Within r2SCAN+rVV10, W_4 supported on adsorbate-free hexagonal-phase La$_{2}$O$_{3}$(0001) (most stable structure that is 3D or stands on the surface) is found to have a r$_{min}$(W-W) within the cluster of 2.44 Å, a min. distance to a surface oxygen atom of 2.02 Å, a Q$_{Bader}$ of the cluster of 0.37 e, a cluster net spin magnetic moment from Hirshfeld analysis of 0.4 μ_B and a cluster–substrate binding energy excluding the relaxation of the detached cluster (positive = bound) of 5.89 eV. Within HSE06-D3(BJ)//r2SCAN+rVV10, the etch step *SnBr + HBr(g) → *SnBr-Br + H (on 1 O) (HBr splitting its H-Br bond; once the site has reacted with 1 HBr) on bare SnO$_{2}$ rutile (110) (cell area 1.29 nm²) (remark: sensitive to the slab's thickness; the saddle covers only a later part of the step) is found to have a theoretical E$_{g}$ of the thin slab at the TS, surface states included of 1.70 eV. A C atom (bonded to 3 Si at 1.79 Å; 2.2 Å from the defect's centre; 3.9 Å into the 4H-SiC from the interface at the Si face (0001) of 4H-SiC) at a Si vacancy with added 2 H (charge -2; 3.4 Å into the 4H-SiC from the interface at the Si face (0001) of 4H-SiC) in a stack of SiO$_{2}$ on the basal planes of 4H-SiC was studied in r2SCAN ΔSCF on HSE06 geometries (remark: atoms' shifts narrowly missed their lab check; one small model of the interface), where its C 1s core-level shift relative to the mean binding energy inside defect-free 4H-SiC equals -2.55 eV. Within optB88-vdW on rev-vdW-DF2 geometries, an ordered monolayer of the carboxylic acid C9H18O2 (R-COOH → RCOO* + ½ H2, R = octyl) on bare CoSi2(111), ending in a Si-Co-Si trilayer (remark: this kind of calculation missed its lab check; at one density or more, includes a rearrangement of the surface) is found to have a grafting density giving the lowest per-molecule energy (of 3.28, 4.1 and 5.47) of 4.10 molecules/nm². Within LDA on r2SCAN+rVV10 geometries, the 6-cation-layer rutile (P42/mnm) GeO$_{2}$(100) slab in vacuum (2×2 supercell, 3 H$_{2}$O adsorbed on each surface per 51 Å² cell) (remark: the same calculation in r2SCAN+rVV10 missed its lab check) is found to have a surface energy (mean of both faces, relative to the crystal and free H2O at 0 K) of -0.18 J m⁻² and an E$_{ads}$ per H$_{2}$O on the clean slab (negative if exothermic) of -1.636 eV. Within rev-vdW-DF2//r2SCAN+rVV10, the reaction Cu(acac)2 → Cu(acac)* + acac* (dissociative adsorption) on clean Mo(110) (1.12 nm² supercell) (remark: r2SCAN+rVV10 missed its lab check on barriers; a higher saddle may lie on the way; a lower path may exist; crowded by its periodic images; the saddle covers only a later part of the step; the saddle covers only part of the step; the saddle may be that of another motion) is found to have a backward reaction barrier of 0.61 eV. Within binary-encounter-Bethe (BEB) theory on G0W0 levels//ωB97X-D3(BJ), gaseous GaS (name: gallium monosulfide) (remark: not checked against measurements) is found to have an electron-impact total ionization cross section (TICS) at 10 eV of 0.218 Å², an electron-impact total ionization cross section (TICS) at 12 eV of 1.19 Å², an electron-impact total ionization cross section (TICS) at 15 eV of 2.65 Å², an electron-impact total ionization cross section (TICS) at 20 eV of 4.49 Å², an electron-impact total ionization cross section (TICS) at 30 eV of 6.54 Å² and an electron-impact total ionization cross section (TICS) at 50 eV of 7.75 Å². a 5-atom Nb cluster on TiN(111), with a full layer of NH in the places of the next N (lowest form found, unreacted with the surface) was studied in DFT-PBEsol (remark: the same calculation in r2SCAN+rVV10 missed its lab check; a much lower form may have been missed; a larger cell may hold a lower, longer shape; rests on an intact structure that is metastable against reacting with the surface; the program warned about an electronic state; an idealized termination; the flat form isn't level), where its binding energy per atom relative to free atoms (positive = bound) equals 5.95 eV. Within DFT-r2SCAN, a silicon–silicon defect pair (Si$_\text{C}$–Si$_\text{C}$) in 4H-SiC (polytype 4H, defect charge 0, on two C sites with C–Si distances of 1.89 Å (×4) and 1.88–1.90 Å (×4), respectively) (remark: such values missed their lab check) is found to have an initial-state chemical shift of the C 1s binding energy with respect to the defect-free host, averaged over 2 atoms located 3.5 Å from the center of the defect of 0.06 eV, an initial-state shift in C 1s core-electron binding energy (ΔCEBE) from its perfect-crystal value, for a single atom 3.9 Å from the defect center of 0.11 eV, an initial-state chemical shift of the C 1s binding energy with respect to the defect-free host, averaged over 3 atoms located 4.1 Å from the center of the defect of 0.01 eV, an initial-state shift in C 1s core-electron binding energy (ΔCEBE) from its perfect-crystal value, for a single atom 4.2 Å from the defect center of 0.00 eV and an initial-state shift in C 1s core-electron binding energy (ΔCEBE) from its perfect-crystal value, for a single atom 5.6 Å from the defect center of -0.16 eV. A C atom (bonded to 2 H and C, and to Hf of the surface) of intact adsorbed C2H4 on fluorinated m-HfO$_{2}$(001) with 7.6 bridging F/nm² (adsorbate coverage of 0.95 per nm²) was studied in PBEsol ΔSCF on r2SCAN+rVV10 geometries (remark: not checked against measurements; one of several forms of this termination; the surface is metastable, as it has a lower form), where its BE(C 1s) − BE(C 1s, C bonded to 2 H and C in C$_{2}$H$_{4}$ gas) equals -0.37 eV. An oxygen–vacancy defect pair (O$_\text{i}$–V$_\text{W}$) in Al$_{5}$W [P6$_{3}$22] was studied in RPBE + defect scattering theory (remark: not checked against measurements; only the initial slope, as a whole at.% may add far less), where its direction-averaged residual resistivity per atomic percent in the dilute limit equals 122 μΩ cm per at.%. Within LAK with a full core hole on r2SCAN geometries, an O atom (neighbours Ga at 1.81 Å (which has 4 O), Zn at 2.01 Å (4 O), In at 2.08 Å (5 O)) in low-density amorphous structure of InGaZnO$_{4}$ at 5.24 grams per cubic centimetre (pristine structure from quench run 8, 1 eV line broadening, absolute energy scale set by the measured peak of ZnO) (remark: not checked against measurements; a learned potential made the glass) is found to have a peak absorption cross section at the oxygen K edge (1st peak out of 3) of 1.07 Mb, an absolute height of the 2nd of 3 peaks in the oxygen K-edge absorption spectrum of 0.67 Mb and a σ$_{peak}$ (O K-edge XAS, peak 3 of 3) of 0.50 Mb. An O atom (bonded to 1 In, 1 Ga and 2 Zn; 2.83 Å from the defect) at an O vacancy holding two H (charge 0; as two H on metals; the missing O was bonded to 1 In, 1 Ga and 1 Zn; nearest metals Zn at 1.8 Å, Ga at 2.1 Å, In at 2.6 Å, Ga at 3.1 Å and Ga at 3.2 Å) in amorphous oxide with a metal composition of In:Ga:Zn = 1:2:1 was studied in DFT-r2SCAN (remark: such values missed their lab check; a learned potential made the glass), where its electric quadrupole coupling constant C_Q of the O-17 nucleus equals 2.86 MHz and its quadrupolar asymmetry equals 0.48. Within DFT-HSE06, a gold–germanium defect pair (Au$_\text{Si}$–Ge$_\text{Si}$) in Si (charge +1, spin 1, about Cs symmetry, nucleus: Si with 4 Si at 2.35 to 2.36 Å, 5.87 Å from the atom with the most spin) (remark: the ground state is unsure; the isotropic part lacks core polarization) is found to have a ²⁹Si Fermi contact term of -6.80 MHz and an axial spin-dipolar term b of the ²⁹Si A-tensor (A∥ = a$_{iso}$ + 2b) of -1.88 MHz. An O atom (bonded to 2 In, 1 Ga and 1 Zn at 1.87 to 2.26 Å) in amorphous oxide with a metal composition of In:Ga:Zn = 10:1:1 (pristine, quenched model 7) was studied in LAK on r2SCAN geometries (remark: such values missed their lab check; a learned potential made the glass), where its electric quadrupole coupling constant C_Q of the O-17 nucleus equals -1.07 MHz. Within r2SCAN + T-matrix and Boltzmann transport, the hydrogen interstitial in zincblende AlP (charge state -1, free-carrier scattering neglected, defect concentration 1 × 10²⁰ cm⁻³) (remark: this method missed its lab check on dopants that give free carriers; the defect's scattering is probably a little low) is found to have an average inverse relaxation time for phonon-defect scattering at 1 THz of 0.26 ns⁻¹, an average inverse relaxation time for phonon-defect scattering at 1.5 THz of 2.6 ns⁻¹, an average inverse relaxation time for phonon-defect scattering at 2 THz of 60 ns⁻¹, an average inverse relaxation time for phonon-defect scattering at 3 THz of 86 ns⁻¹, an average inverse relaxation time for phonon-defect scattering at 4 THz of 90 ns⁻¹ and an average inverse relaxation time for phonon-defect scattering at 6 THz of 45 ns⁻¹. tetragonal (P42/nmc) ZrO2 with Eu on 6.25% of the cation sites and compensating vacancies on 1.56% of the O sites (stress-free, one quasi-random Zr30Eu2O63 cell) was studied in HSE06 on r2SCAN+rVV10 geometries (remark: not checked against measurements; 4f levels left out), where its theoretical band-gap energy (counting any defect levels) equals 5.65 eV. An O atom (bonded to 1 In and 3 Zn; to 2 In and 2 Zn without the defect; 2.64 Å from the defect) at interstitial H (charge -1; as a hydroxyl; nearest metals Zn at 2.2 Å, Zn at 2.4 Å, Zn at 2.5 Å, In at 2.7 Å and In at 2.7 Å) in amorphous In-Zn oxide (In:Zn = 1:2) was studied in DFT-r2SCAN (remark: not checked against measurements; a learned potential made the glass; metals trap two of the electrons, and in HSE06 such forms are almost never as stable as charge +1; includes a lasting rearrangement of the glass; without the cell's charged background, about 0.2 eV higher per unit of positive charge; with the core hole its sign may differ), where its O 1s binding energy shift in the initial-state approximation, relative to the O mean in the pristine film equals -0.64 eV and its defect-induced initial-state shift in the O 1s binding energy of the same atom equals -0.45 eV. A Zn atom (bonded to 3 O and 1 H; to 4 O without the defect; 1.89 Å from the defect) at an O vacancy holding one H (charge +1; as H on metal; the missing O was bonded to 2 Ga and 1 Zn; nearest metals Ga at 1.7 Å, Zn at 2.0 Å, Ga at 2.9 Å, Zn at 3.1 Å and Ga at 3.4 Å) in a-Ga-Zn-O (cation ratio Ga:Zn = 1:5) was studied in DFT-r2SCAN (remark: such values missed their lab check; a learned potential made the glass), where its ⁶⁷Zn C_Q equals 26.7 MHz and its quadrupolar asymmetry equals 0.49. Within DFT-r2SCAN, a Ga atom (bonded to 4 O; 2.40 Å from the defect) at interstitial H (charge -1; as a hydroxyl; nearest metals Ga at 2.3 Å, Ga at 2.4 Å, Ga at 2.6 Å, Ga at 2.7 Å and Zn at 3.1 Å) in a-Ga-Zn-O (cation ratio Ga:Zn = 5:1) (remark: such values missed their lab check; a learned potential made the glass; metals trap two of the electrons) is found to have a ⁷¹Ga C_Q of -34.7 MHz and a quadrupolar asymmetry of 0.77. Within binary-encounter-Bethe (BEB) theory on G0W0 levels//ωB97X-D3(BJ), gaseous MoHCl2 (name: dichlorohydridomolybdenum) (remark: not checked against measurements) is found to have an electron-impact total ionization cross section (TICS) at 10 eV of 0.0891 Å², an electron-impact total ionization cross section (TICS) at 12 eV of 0.459 Å², an electron-impact total ionization cross section (TICS) at 15 eV of 2.36 Å², an electron-impact total ionization cross section (TICS) at 20 eV of 5.60 Å², an electron-impact total ionization cross section (TICS) at 30 eV of 9.52 Å² and an electron-impact total ionization cross section (TICS) at 50 eV of 12.3 Å². Within rev-vdW-DF2, the band of the C-H stretch of CH bonded to Al and two C (mixed with the C-H stretch of CH bonded to two C; one mode per cell) at the reacting site after the step RuCp2 → Ru(C5H5)* + C5H5* on clean Al(111) surface (1.1 nm² surface cell) (remark: the product may have lower forms) is found to have an average length of the stretching bonds of 1.094 Å. the reaction Rh(hfac)(CO)2* → Rh(CF3C(O)CC(CF3)O)(CO)2* + H* on Rh(211) precovered with 10.1 H per nm² (1.78 nm² cell, hfac: hexafluoroacetylacetonate) was studied in r2SCAN+rVV10//rev-vdW-DF2 (remark: the same calculation in rev-vdW-DF2 missed its lab check on clean surfaces' barriers; the barrier may be far too high, as the path may not begin at the reactant's lowest pose; the slab's lower magnetic state isn't used; it binds differently on the clean surface), where its ΔE$_{TS}$ relative to the clean surface (gas-phase reference for both) equals 1.02 eV. GaMe3 adsorbed on fluorinated α-Al2O3(0001), with 5.1 terminal F and 5.1 bridging F per nm² (coverage 0.73 × 10¹⁴ cm⁻², molecular state) was studied in r2SCAN+rVV10 (remark: partly dissociated, with a bond stretched by over 18%; at best metastable, as a reacted form is lower in r2SCAN+rVV10; a bond of the surface opens), where its closest bonding distance of adsorbate C to surface Al equals 2.02 Å, its closest bonding distance of adsorbate Ga to surface F equals 2.00 Å, its largest adsorption-induced change in Ga-C bond length equals 0.447 Å and its largest adsorption-induced change in C-H bond length equals 0.010 Å.